Simulation summary

Calculations on the ordered Hf$_{0.5}$Ti$_{0.5}$Si(010) surface (Pmc2$_1$) (t$_{film}$ = 5.1 Å) with LDA (remark: doubtful: it includes the strain energy of another functional's geometry) yield a specific surface energy of 2.7 J/m2.
With LDA, we obtain for the Hf$_2$TiCN$_2$(001) surface (I4/mmm) (t$_{film}$ = 20.6 Å) (remark: doubtful: it includes the strain energy of another functional's geometry) a specific surface energy of 1.4 J/m2.
Calculations on the (110) surface of LiH (Fm-3m) (4.2 Å film) with PBEsol yield a specific surface energy of 0.9 J/m2.
Calculations on the Lu$_2$Pd$_2$In(100) surface (P4/mbm) (t$_{film}$ = 7.5 Å) with SCAN (remark: doubtful: it includes the strain energy of another functional's geometry) yield a specific surface energy of 1.4 J/m2.
With PBEsol, we obtain for the AlNb$_2$(11$\bar{2}$0) surface (P6$_3$/mmc) (t$_{film}$ = 9.3 Å) a specific surface energy of 2.2 J/m2.
With PBE, we obtain for the Ag$_3$Sn(100) surface (Pmmn) (t$_{film}$ = 7.2 Å) (remark: doubtful: it includes the strain energy of another functional's geometry) a specific surface energy of 0.5 J/m2.
With PBE, we obtain for the ordered CoGe$_{0.5}$Si$_{0.5}$(001) surface (P2$_1$) (t$_{film}$ = 4.5 Å) a specific surface energy of 1.8 J/m2.
With r2SCAN, we obtain for the (100) surface of NbNiAl2 (I-4m2) (3.8 Å film) (remark: doubtful: it includes the strain energy of another functional's geometry) a specific surface energy of 1.8 J/m2.
Calculations on the NbSn$_2$(010) surface (Fddd) (t$_{film}$ = 4.9 Å) with PET-OMat-S (machine-learned potential) yield a specific surface energy of 1.0 J/m2.
With WC, we obtain for the ordered NbAs$_{0.5}$P$_{0.5}$(010) surface (Imm2) (t$_{film}$ = 15.3 Å) (remark: doubtful: it includes the strain energy of another functional's geometry) a specific surface energy of 2.7 J/m2.
Calculations on the CsInSe$_3$(100) surface (P2$_1$/c) (t$_{film}$ = 8.0 Å) with PBEsol yield a specific surface energy of 0.1 J/m2.
With r2SCAN, we obtain for the Ru$_4$CoNiAl$_6$(010) surface (Cmmm) (t$_{film}$ = 18.5 Å) (remark: doubtful: it includes the strain energy of another functional's geometry) a specific surface energy of 2.4 J/m2.